First-principles data

At the r2SCAN meta-GGA level, BaPd3Sn2 [P6/mmm] shows a width of hyperbolic range of 0.00 eV and a mean interband ε2 from 800 to 2500 nm of 17. At the r²SCAN+rVV10 level, Sn6AsTe3S2 [C2/m, monoclinic] shows a width of hyperbolic range of 0.00 eV and a mean interband ε2 from 800 to 2500 nm of 21. At the r2SCAN meta-GGA level, Sr2MgRh4Sb3 [P-4m2] shows a width of hyperbolic range of 0.00 eV and a mean interband ε2 from 800 to 2500 nm of 30. According to r2SCAN meta-GGA, Y3Mg3Ag2Ga [P-62m, hexagonal] has a width of hyperbolic range of 0.00 eV and a mean interband ε2 from 800 to 2500 nm of 35.